Calculated properties

* a-In–Ga–Zn–O with cation ratio In:Ga:Zn = 1:2:1, Ga atom (bonded to 4 O; 3.58 Å from the defect) at an O vacancy (charge 0; the missing O was bonded to 1 In, 1 Ga and 1 Zn; nearest metals In at 1.3 Å, Ga at 1.7 Å, Zn at 3.2 Å, In at 3.4 Å and Zn at 3.5 Å): DFT (r2SCAN) (remark: such values missed their lab check; a learned potential made the glass; includes a lasting rearrangement of the glass) ⁷¹Ga quadrupole coupling constant (C_Q) 22.7 MHz, asymmetry parameter η of the electric field gradient tensor 0.43
* a-In–Ga–Zn–O with cation ratio In:Ga:Zn = 3:2:1, Ga atom (bonded to 4 O at 1.84 to 1.89 Å), pristine, quenched model 6: r²SCAN with semicore states (remark: such values missed their lab check; a learned potential made the glass) ⁷¹Ga quadrupole coupling constant (C_Q) -9.2 MHz